orthorhombic Os4ThNa2Si2P2 (space group Immm) by r2SCAN (remark: with most of the surface rearranged) → elongation of the equilibrium crystal habit 1.09, equilibrium crystal shape (ECS) flatness 1.34, Wulff area fraction of the main facet family 80 %, mean specific surface energy of the Wulff polyhedron 0.85 J m-2, ΔEf (5 nm particle) -0.084 eV atom⁻¹, sphericity (Wulff construction) 0.88
rhombohedral InSbSe2 (space group R-3m) by r2SCAN+rVV10 → elongation of the equilibrium crystal habit 1, equilibrium crystal shape (ECS) flatness 1.11, mean specific surface energy of the Wulff polyhedron 0.34 J m-2, ΔEf (5 nm particle) -0.252 eV atom⁻¹, sphericity (Wulff construction) 0.96
CaIrO3 (space group Pnma) by r2SCAN → elongation of the equilibrium crystal habit 1.04, equilibrium crystal shape (ECS) flatness 1.07, Wulff area fraction of the main facet family 29 %, mean specific surface energy of the Wulff polyhedron 1.43 J m-2, ΔEf (5 nm particle) -1.731 eV atom⁻¹, sphericity (Wulff construction) 0.94
monoclinic Na5InC12(BH4)2 (space group P2_1/m) by r2SCAN+rVV10 → elongation of the equilibrium crystal habit 1, equilibrium crystal shape (ECS) flatness 5.14, Wulff area fraction of the main facet family 72 %, mean specific surface energy of the Wulff polyhedron 0.56 J m-2, ΔEf (5 nm particle) -0.074 eV atom⁻¹, sphericity (Wulff construction) 0.60
monoclinic Sc6GeS5 (space group C2/m) by r2SCAN → elongation of the equilibrium crystal habit 1, equilibrium crystal shape (ECS) flatness 1, mean specific surface energy of the Wulff polyhedron 0.67 J m-2, ΔEf (5 nm particle) -1.824 eV atom⁻¹, sphericity (Wulff construction) 0.81
rhombohedral CaN7 (space group R-3m) by r2SCAN (remark: with most of the surface rearranged) → elongation of the equilibrium crystal habit 1, equilibrium crystal shape (ECS) flatness 1, mean specific surface energy of the Wulff polyhedron 0.17 J m-2, ΔEf (5 nm particle) -0.142 eV atom⁻¹, sphericity (Wulff construction) 0.92
triclinic V4Al2O13 (space group P-1) by r2SCAN → elongation of the equilibrium crystal habit 1.36, equilibrium crystal shape (ECS) flatness 1.41, Wulff area fraction of the main facet family 42 %, mean specific surface energy of the Wulff polyhedron 0.43 J m-2, ΔEf (5 nm particle) -2.650 eV atom⁻¹, sphericity (Wulff construction) 0.79
cubic AlCu7 (space group Fm-3m) by r2SCAN → elongation of the equilibrium crystal habit 1, equilibrium crystal shape (ECS) flatness 1, Wulff area fraction of the main facet family 56 %, mean specific surface energy of the Wulff polyhedron 1.63 J m-2, ΔEf (5 nm particle) 0.059 eV atom⁻¹, sphericity (Wulff construction) 0.94
triclinic Hf8Ba16S35 (space group P1) by r2SCAN+rVV10 → elongation of the equilibrium crystal habit 1.11, equilibrium crystal shape (ECS) flatness 1.78, Wulff area fraction of the main facet family 50 %, mean specific surface energy of the Wulff polyhedron 0.50 J m-2, ΔEf (5 nm particle) -2.006 eV atom⁻¹
monoclinic Ir7Co3 (space group C2/m) by r2SCAN → elongation of the equilibrium crystal habit 1.02, equilibrium crystal shape (ECS) flatness 1, mean specific surface energy of the Wulff polyhedron 2.41 J m-2, ΔEf (5 nm particle) 0.306 eV atom⁻¹, sphericity (Wulff construction) 0.91
monoclinic Ba7Hf4O17 (space group P2_1/c) by r2SCAN+rVV10 → elongation of the equilibrium crystal habit 1.08, equilibrium crystal shape (ECS) flatness 1.93, Wulff area fraction of the main facet family 52 %, mean specific surface energy of the Wulff polyhedron 0.91 J m-2, ΔEf (5 nm particle) -3.167 eV atom⁻¹, sphericity (Wulff construction) 0.79
BaGdO3 (space group R-3c) by r2SCAN (remark: with most of the surface rearranged) → elongation of the equilibrium crystal habit 1, equilibrium crystal shape (ECS) flatness 1, Wulff area fraction of the main facet family 40 %, mean specific surface energy of the Wulff polyhedron 0.61 J m-2, ΔEf (5 nm particle) -2.858 eV atom⁻¹, sphericity (Wulff construction) 0.95